Simulation summary

GGA-PBEsol gives Hg₃Cd₂S₅ (R3̄m) a formation energy of -0.23 eV per atom.
GGA-PBEsol predicts that NaTi₂PbO₆ (C2/c) has a formation energy of -2.36 eV per atom.